Formula, Space group, lab value, Functional, Result
LiMnPuO₆, #163, -, r2SCAN shifted to the HSE06 gap, refractive index at 589 nm (across c) 2.83; refractive index at 589 nm (along c) 2.32
Cs₂TlV₃F₁₂, #2, -, r2SCAN+U shifted to the HSE06 gap, refractive index at 589 nm (at 9° from c) 1.58; refractive index at 589 nm (at 22° from a) 1.59; refractive index at 589 nm (nearly perpendicular to the ac plane) 1.62
MgZn₂N₂, #164, -, r2SCAN shifted to the HSE06 gap, refractive index at 589 nm (across c) 2.52; refractive index at 589 nm (along c) 2.95
Ba₃Ac₂UAs₆, #12, -, r2SCAN+rVV10 shifted to the HSE06 gap, refractive index at 589 nm (at 5° from a) 3.54; refractive index at 589 nm (nearly perpendicular to the ab plane) 3.47; refractive index at 589 nm (along b) 3.87
NaLiCdF₄, #74, -, r2SCAN shifted to the HSE06 gap, refractive index at 589 nm (along a) 1.43; refractive index at 589 nm (along b) 1.44; refractive index at 589 nm (along c) 1.44
magnesium telluride, #166, -, r2SCAN+rVV10 shifted to the HSE06 gap, refractive index at 589 nm (across c) 2.46; refractive index at 589 nm (along c) 2.45
BaCaPa₂O₇, #119, -, r2SCAN shifted to the HSE06 gap, refractive index at 589 nm (across c) 1.92; refractive index at 589 nm (along c) 1.96
PaTaO₅, #15, -, r2SCAN shifted to the HSE06 gap, refractive index at 589 nm (along c) 2.11; refractive index at 589 nm (along b) 2.13; refractive index at 589 nm (perpendicular to the bc plane) 2.25
Rb2NpCl2F4, C2/m, -, r2SCAN+rVV10 shifted to the HSE06 gap, refractive index at 589 nm (along b) 1.51; refractive index at 589 nm (along c) 1.51; refractive index at 589 nm (perpendicular to the bc plane) 1.57
KSnBrF₂, #11, -, r2SCAN+rVV10 shifted to the HSE06 gap, refractive index at 589 nm (at 32° from a) 1.74; refractive index at 589 nm (along b) 1.87; refractive index at 589 nm (at 23° from c) 1.90
RhSbS₃, #62, -, r2SCAN shifted to the HSE06 gap, refractive index at 589 nm (along a) 4.73; refractive index at 589 nm (along b) 5.18; refractive index at 589 nm (along c) 5.51
NaHgAs, #70, -, r2SCAN+rVV10 shifted to the HSE06 gap, refractive index at 589 nm (along a) 3.43; refractive index at 589 nm (along b) 3.40; refractive index at 589 nm (along c) 3.73
CaIn2Te4, I-4, -, r2SCAN+rVV10 shifted to the HSE06 gap, refractive index at 589 nm (across c) 3.19; refractive index at 589 nm (along c) 2.85
NaBa₄F₁₀, #12, -, r2SCAN shifted to the HSE06 gap, refractive index at 589 nm (at 19° from c) 1.47; refractive index at 589 nm (along b) 1.48; refractive index at 589 nm (at 12° from a) 1.58
Rb₂CrTe₃O₁₂, #166, -, r2SCAN shifted to the HSE06 gap, refractive index at 589 nm (across c) 1.96; refractive index at 589 nm (along c) 2.14
YZnNpO₆, #163, -, r2SCAN shifted to the HSE06 gap, refractive index at 589 nm (across c) 2.30; refractive index at 589 nm (along c) 2.18
K₅NaO₂Cl₂, #38, -, r2SCAN+rVV10 shifted to the HSE06 gap, refractive index at 589 nm (along a) 1.65; refractive index at 589 nm (along b) 1.66; refractive index at 589 nm (along c) 1.66
Cu₅PdCl₁₂, #2, -, r2SCAN+rVV10 shifted to the HSE06 gap, refractive index at 589 nm (at 55° from b) 1.93; refractive index at 589 nm (nearly perpendicular to the ab plane) 2.13; refractive index at 589 nm (at 35° from b) 2.46
AcH2At, P-3m1, -, r2SCAN shifted to the HSE06 gap + SOC, refractive index at 589 nm (across c) 2.43; refractive index at 589 nm (along c) 2.48
aragonite calcium carbonate, -, "refractive index = 1.63 (aragonite, at 589 nm, mean of principal indices), refractive index = 1.633 (aragonite, single crystal, at 589 nm, mean of principal indices)", r2SCAN shifted to the HSE06 gap, refractive index at 589 nm (along a) 1.56; refractive index at 589 nm (along b) 1.74; refractive index at 589 nm (along c) 1.74
CrV₄S₈, #194, -, r2SCAN shifted to the HSE06 gap, refractive index at 589 nm (across c) 3.76; refractive index at 589 nm (along c) 3.12
In₂GaNpBr₆, #146, -, r2SCAN+rVV10 shifted to the HSE06 gap, refractive index at 589 nm (across c) 2.11; refractive index at 589 nm (along c) 2.07
TaTe₂Br₆, #2, -, r2SCAN+rVV10 shifted to the HSE06 gap, refractive index at 589 nm (at 38° from c) 2.44; refractive index at 589 nm (at 8° from b) 2.66; refractive index at 589 nm (at 44° from a) 2.97
lithium indium tungstate, #15, -, r2SCAN shifted to the HSE06 gap, refractive index at 589 nm (along b) 2.13; refractive index at 589 nm (at 32° from c) 2.20; refractive index at 589 nm (at 33° from a) 2.23